Simulation summary

tetragonal (P42/nmc) ZrO2 with La on 6.25% of the cation sites and compensating vacancies on 1.56% of the O sites, clamped to the polar phase's (001) plane at -1% biaxial strain, in its own lowest orientation, one quasi-random Zr30La2O63 cell | r2SCAN+rVV10 (remark: not checked against measurements) | pseudocubic short-axis length: 5.036 Å | intermediate pseudocubic lattice parameter: 5.141 Å | longest edge of the pseudocubic cell: 5.247 Å